r²SCAN gives Sn7Si (P3m1) (+1.5% biaxial strain in the (10-10) plane) an energy difference ΔE with respect to the unstrained lattice of 4.522 meV per atom and an average in-plane stress (tensile positive) of 1.380 GPa.
revPBE predicts that InGaAs2 (Aem2) ([001] axis strained by -1.5%, remaining dimensions unchanged) has an energy difference ΔE with respect to the unstrained lattice of 1.441 meV per atom and a tension-positive uniaxial stress of -1.125 GPa.
PBE+D3(BJ) predicts that SnWS3Se (P3m1) (+2% biaxial strain in the (0001) plane) has an energy difference ΔE with respect to the unstrained lattice of 10.91 meV per atom and an average in-plane stress (tensile positive) of 4.318 GPa.
PET-MAD-S 1.6 (machine-learned potential) gives ZnI2O6 (P21) (-0.75% equibiaxial strain in (001)) an energy difference ΔE with respect to the unstrained lattice of 0.337 meV per atom and an average in-plane stress (tensile positive) of -0.504 GPa.
PET-OMat-S (machine-learned potential) predicts that BaCaNb2O6 (P4/mmm) (-2% equibiaxial strain in (001)) has an energy difference ΔE with respect to the unstrained lattice of 13.25 meV per atom and an average in-plane stress (tensile positive) of -7.947 GPa.
SevenNet-l3i5 (machine-learned potential) gives InGaZnO4 (R3m) (-2.4% equibiaxial strain in (0001)) an energy difference ΔE with respect to the unstrained lattice of 11.73 meV per atom and an average in-plane stress (tensile positive) of -6.760 GPa.
PET-OMat-S (machine-learned potential) predicts that ZrTiSi4 (F222) (under +2.25% shear between [010] and [100]) has an energy difference ΔE with respect to the unstrained lattice of 2.195 meV per atom and a shear component of the stress tensor of 1.960 GPa.
CHGNet 0.3.0+D3(BJ) (machine-learned potential) predicts that InTe (P63/mmc) (uniaxial strain ∥ [11-20]: -0.8%) has an energy difference ΔE with respect to the unstrained lattice of 0.018 meV per atom and a tension-positive uniaxial stress of -0.017 GPa.
PBE+D3(BJ) predicts that Be4I5Br3 (P1) (-1.5% equibiaxial strain in (001)) has an energy difference ΔE with respect to the unstrained lattice of 0.912 meV per atom and an average in-plane stress (tensile positive) of -0.284 GPa.
PET-OMat-S (machine-learned potential) gives NbSi5C6 (P3m1) (-0.8% equibiaxial strain in (0001)) an energy difference ΔE with respect to the unstrained lattice of 2.358 meV per atom and an average in-plane stress (tensile positive) of -4.311 GPa.
CHGNet 0.3.0 (machine-learned potential) gives ZnNi2O4 (Fd-3m) (+2% biaxial strain in the (111) plane) an energy difference ΔE with respect to the unstrained lattice of 2.120 meV per atom and an average in-plane stress (tensile positive) of 3.199 GPa.
GGA-PBEsol predicts that Ba3Sn2TiO9 (P4/mmm) (-1.6% equibiaxial strain in (100)) has an energy difference ΔE with respect to the unstrained lattice of 7.900 meV per atom and an average in-plane stress (tensile positive) of -5.740 GPa.
GGA-PBE predicts that rock-salt NaBr (Fm-3m) (uniaxial strain ∥ [001]: +2%) has an energy difference ΔE with respect to the unstrained lattice of 0.810 meV per atom and a tension-positive uniaxial stress of 0.635 GPa.
GGA-PBE gives SnGeSi (Imm2) ([100] axis strained by +3%, remaining dimensions unchanged) an energy difference ΔE with respect to the unstrained lattice of 6.728 meV per atom and a tension-positive uniaxial stress of 2.725 GPa.
GGA-PBEsol predicts that Te11Se (C2) (+2% equibiaxial strain in (001)) (remark: doubtful) has an energy difference ΔE with respect to the unstrained lattice of 4.868 meV per atom.
GGA-PBE gives a free-standing 2D crystal of PtSe2 (-0.75% in-plane biaxial strain) (remark: doubtful: it includes the strain energy of another functional's geometry) an energy difference ΔE with respect to the unstrained lattice of 6.253 meV per atom.
PET-OMAD-S+D3(BJ) (machine-learned potential) gives In3GaTe2Se2 (P3m1) (under biaxial strain of +1.5% in the (0001) plane, other dimensions fixed) an energy difference ΔE with respect to the unstrained lattice of 3.525 meV per atom and an average in-plane stress (tensile positive) of 1.255 GPa.
PET-OMat-S (machine-learned potential) predicts that a sheet of Ga6TeSe2S3 (-0.8% uniaxial strain along a shortest lattice vector) has an energy difference ΔE with respect to the unstrained lattice of 0.346 meV per atom and a uniaxial stress as force per unit width (positive for tension) of -0.463 N/m.
MEAM (force field) gives Co5Cu (P-62m) (uniaxial strain ∥ [1-100]: +2.4%) an energy difference ΔE with respect to the unstrained lattice of 4.234 meV per atom and a tension-positive uniaxial stress of 4.913 GPa.
PET-OMAD-S+D3(BJ) (machine-learned potential) gives BaSrTi2O6 (I4mm) (uniaxial strain ∥ [100]: +2%) (remark: doubtful) an energy difference ΔE with respect to the unstrained lattice of 4.061 meV per atom and a tension-positive uniaxial stress of 5.522 GPa.
PET-OMat-S+D3(BJ) (machine-learned potential) predicts that InGaSeTe (P-6m2) (under biaxial strain of +1% in the (0001) plane, other dimensions fixed) has an energy difference ΔE with respect to the unstrained lattice of 1.593 meV per atom and an average in-plane stress (tensile positive) of 0.828 GPa.
PET-MAD-S 1.6+D3(BJ) (machine-learned potential) gives Ba2TiSnO6 (P4/mmm) (+2.4% equibiaxial strain in (001)) an energy difference ΔE with respect to the unstrained lattice of 15.54 meV per atom and an average in-plane stress (tensile positive) of 7.409 GPa.
MACE-MPA-0 (machine-learned potential) gives GaAlNP (Cm) (-0.8% biaxial strain in the (001) plane) an energy difference ΔE with respect to the unstrained lattice of 0.958 meV per atom and an average in-plane stress (tensile positive) of -1.251 GPa.
GGA-PBEsol predicts that a free-standing 2D crystal of GaS (+1.6% uniaxial strain along the shortest lattice vector, other dimensions fixed) has an energy difference ΔE with respect to the unstrained lattice of 1.523 meV per atom.
rSCAN predicts that TaAl (P4/mmm) ([001] axis strained by +2%, remaining dimensions unchanged) has an energy difference ΔE with respect to the unstrained lattice of 4.884 meV per atom and a tension-positive uniaxial stress of 4.827 GPa.
PET-OMat-S (machine-learned potential) gives a sheet of Sc2PCl2I (-1.5% biaxial strain in its plane) an energy difference ΔE with respect to the unstrained lattice of 2.542 meV per atom and a mean normal membrane stress (tension positive) of -1.216 N/m.
LDA gives SiGe (Pmm2) (+3% equibiaxial strain in (001)) (remark: doubtful) an energy difference ΔE with respect to the unstrained lattice of 16.82 meV per atom.
PET-OMAD-S (machine-learned potential) gives GaAlP2 (P-4m2) (+2.4% biaxial strain in the (110) plane) an energy difference ΔE with respect to the unstrained lattice of 8.444 meV per atom and an average in-plane stress (tensile positive) of 2.714 GPa.
GGA-PBE predicts that Cd2AlNbS6 (R3) (under biaxial strain of +1.5% in the (11-20) plane, other dimensions fixed) has an energy difference ΔE with respect to the unstrained lattice of 3.012 meV per atom and an average in-plane stress (tensile positive) of 1.615 GPa.
MACE-MPA-0 (machine-learned potential) gives ReTcB4 (C2/m) (+1.5% biaxial strain in the (001) plane, other dimensions held) an energy difference ΔE with respect to the unstrained lattice of 9.287 meV per atom and an average in-plane stress (tensile positive) of 10.65 GPa.
GGA-PBE gives InGaAlAs3 (Imm2) (uniaxial strain ∥ [010]: -1%) an energy difference ΔE with respect to the unstrained lattice of 0.775 meV per atom and a tension-positive uniaxial stress of -0.926 GPa.
PET-OMAD-S (machine-learned potential) gives Ta2O5 (Cmmm) (+0.8% equibiaxial strain in (001)) an energy difference ΔE with respect to the unstrained lattice of 3.033 meV per atom and an average in-plane stress (tensile positive) of 4.330 GPa.